Computed values

* pristine TiN(100) against an amorphous SiO2 surface carrying 4.1 OH groups per nm², initial uptake of MoCl5 after the inhibitor thiophene (100 Pa; a layer with a one-molecule gap in each cell wherever it stays), precursor pressure at the surface 10 Pa: transition-state theory on rev-vdW-DF2//r2SCAN+rVV10 (no better than guessing on published processes) (remark: this method missed its lab check on sticking probabilities; first steps on ideal surfaces, not a film's selectivity; one patch of a glass that a learned potential made; the slab has a lower form; this approach missed its lab check on selectivity; uptake on SiO2 may be too low; uptake on TiN(100) is rough) log10 of the uptake rate on TiN(100) over that on SiO2 (250 °C) 2.0, log10 of the uptake rate on TiN(100) over that on SiO2 (400 °C) 2.5, log10 of the uptake rate on TiN(100) over that on SiO2 (550 °C) 2.8